Calculated properties

1. CuMoO₄-III, (010) slab, t_film = 9.7 Å: HSE (remark: not the ground state; doubtful: two programs disagree under PBEsol) net spin moment 0.17 μ_B/atom
2. AgCl₆Cs₂Fe [Fm3̄m, no. 225], (110) slab, t_film = 7.1 Å: HSE (remark: not the ground state) net spin moment 0.50 μ_B/atom
3. Co3Ni2Ag [P-6m2], (11-20) surface, 5.1 Å film: r²SCAN net spin moment 1.22 μ_B/atom
4. Co₂NiPd [P6̄m2, no. 187], (112̄0) slab, t_film = 6.4 Å: GGA-PBEsol net spin moment 1.18 μ_B/atom
5. CrPdP, (10-10) film, about 11 Å thick, with W for the outermost Cr: v2-sregTM net spin moment 0.57 μ_B/atom
6. KS₂Tb [R3̄m, no. 166]: HISS net spin moment 1.50 μ_B/atom
7. Al₂TiV [P4/mmm, no. 123], (110) slab, t_film = 5.8 Å: LDA net spin moment 0.10 μ_B/atom
8. CrF₂MnO₂ [Cmmm, no. 65]: r2SCAN+rVV10 net spin moment 1.17 μ_B/atom
9. Ir2Co, (110) film, about 9 Å thick ({100} on the underlying cubic axes): rev-vdW-DF2 net spin moment 0.33 μ_B/atom
10. GaMnSn [I4/mmm, no. 139]: v2-sregTM net spin moment 0.74 μ_B/atom
11. AlFeGa [I4mm, no. 107], (110) slab, t_film = 10.7 Å: r²SCAN net spin moment 0.59 μ_B/atom
12. Fe₈Zn [I4/mmm, no. 139]: optPBE-vdW net spin moment 2.08 μ_B/atom
13. beta-Si₂U [P6/mmm, no. 191], (112̄0) slab, t_film = 4.0 Å: HSE (remark: doubtful: the cells may be in different spin or electronic states, so their differences needn't come from the stated change) net spin moment 0.66 μ_B/atom
14. CrF₆InSn [P3, no. 143]: MS1 net spin moment 0.33 μ_B/atom
15. Sc5Cu4Al, (101) film, about 13 Å thick ({510} on the underlying cubic axes), with Au for the outermost Cu: HSE net spin moment 0.03 μ_B/atom
16. FeLa₂RuSi₄ [Amm2, no. 38], (010) slab, t_film = 6.3 Å: HSE net spin moment 0.27 μ_B/atom